First-principles data

Q: What does LDA give for alpha-In2CdSe4 (+1% biaxial strain in the (001) plane, other dimensions held)?
A: The conduction-band effective mass is 0.10 m₀.
As measured, unstrained In2CdSe4 (α, P-42m) has an electron mass of 0.15 m_e (300 K, thermoelectric power).

Task: estimate the PBEsol result for monoclinic ZrO2 [P21/c] (+0.75% uniaxial strain along [010]).
Answer: conduction-band effective mass 1.31 m₀

Task: estimate the PBEsol result for trigonal Ga2InP2As [P3m1].
Answer: conduction-band effective mass 0.06 m₀

Task: estimate the PBE result for hexagonal SrKCO3F [P-6m2].
Answer: conduction-band effective mass 0.61 m₀

Task: estimate the r2SCAN result for Ca4ZnO5 [I4/mmm].
Answer: conduction-band effective mass 0.49 m₀

Task: estimate the PBEsol result for tetragonal TiCuLi2NaSe4 [P-42m].
Answer: conduction-band effective mass 1.11 m₀

Q: What does revPBE give for GaAl5P6 [Cm] (remark: doubtful)?
A: The conduction-band effective mass is 0.35 m₀.

Q: What does PBEsol give for TiSiO4 [I41md] (-0.75% biaxial strain in the (100) plane)?
A: The conduction-band effective mass is 1.83 m₀.

Task: estimate the PBEsol result for Os2Si3 [Pbcn] (+3% biaxial strain in the (001) plane, other dimensions held).
Answer: conduction-band effective mass 0.77 m₀

Q: What does PBE give for In3AlO6 [R32] (R3 order with 38% unlike pairs)?
A: The conduction-band effective mass is 0.19 m₀.

Task: estimate the PBE result for orthorhombic InScLuN3 [Imm2].
Answer: conduction-band effective mass 0.38 m₀

Task: estimate the r2SCAN result for monoclinic Au7LiO4 [C2/m].
Answer: conduction-band effective mass 1.50 m₀